Computed values

* monoclinic ZrO2 (P21/c) alloyed with Ce at 6.25% of the metal sites, epitaxially strained to the (001) plane of the polar phase at -2% biaxial strain, in its own lowest-energy orientation, single Zr30Ce2O64 SQS: r²SCAN+rVV10 Ce effective coordination number 6.6, mean interatomic distance from Ce to its bonded neighbors 2.232 Å, Zr effective coordination number 6.6, mean interatomic distance from Zr to its bonded neighbors 2.126 Å, O effective coordination number 3.4, mean interatomic distance from O to its bonded neighbors 2.130 Å
* Ir3Ge7-type Mo3Sb7, after r2SCAN structural relaxation: LAK ballistic conductance per unit area across the (001) plane 0.322 ×10¹⁵ S/m², ballistic conductance per unit area across the (110) plane 0.335 ×10¹⁵ S/m², ballistic conductance per unit area across the (111) plane 0.339 ×10¹⁵ S/m²
* ruthenium (10-10) surface (hcp) with one titanium adatom in each surface cell, slab cut with the second layer 0.78 Å beneath the top one, 92 Å² in-plane cell: r²SCAN (remark: not checked against measurements) fraction of reflected electrons with conserved in-plane wavevector 0.65, electron band-switching probability on reflection 0.53
* Si(100)-(2×1), with one H on each dimer atom, surface Si atom (bonded to 3 Si, and to Si of the adsorbate; level with the adsorbate-free surface's top heavy atom) beside the adsorbed product of the step Si-H* + SiH2I2 → Si-SiH2I* + HI, coverage 0.85 per nm²: r²SCAN ΔSCF on r²SCAN+rVV10 geometries (remark: its lab check passed, but had no case like this; the product may have lower forms) EB(Si 2p3/2) (adsorbate-free surface E_vac = 0, calibrated to one experimental line) 104.01 eV, Si 2p3/2 binding energy shift relative to the substrate peak 0.16 eV, initial-state contribution to the Si 2p3/2 core-level shift relative to the substrate peak 0.04 eV, final-state contribution to the Si 2p3/2 core-level shift relative to the substrate peak 0.12 eV